Task: estimate the r2SCAN+rVV10 result for the reaction Cu(dmap)2 → C10H23CuN2O2* + H* (by C-H scission; Cu(dmap)2 = bis(1-dimethylamino-2-propoxo)copper) on Ru(0001) (clean surface) (supercell area of 1.57 nm²) (remark: other bonds change too).
Answer: d_TS(C–H) of the bond cleaved in the reaction 1.47 Å, TS imaginary frequency (lower bound) 975 cm^-1 and ΔZPE‡ relative to the separated reactants -0.20 eV

Task: estimate the transition-state theory on ωB97M-V//r2SCAN+rVV10 result for the reaction Mo(NMe2)3* + H2 → MoH(NMe2)2* + HNMe2 on amorphous HfO2 at a coverage of 6.7 OH/nm² after conversion of one O-H* site to O-Mo(NMe₂)₃* by Mo(NMe₂)₄ with release of HNMe₂ (surface cell area 1.19 nm², p = 10 Pa) (remark: not checked against measurements; one patch of a glass that a learned potential made; the precursor's own reaction is doubtful).
Answer: log10 of the net rate per site in s⁻¹ at 150 °C, for this reaction in the absence of competing ones -6.1, log10 of the net rate per site in s⁻¹ at 250 °C, for this reaction in the absence of competing ones -4.4, log10 of the net rate per site in s⁻¹ at 350 °C, for this reaction in the absence of competing ones -3.2 and log10 of the net rate per site in s⁻¹ at 450 °C, for this reaction in the absence of competing ones -2.4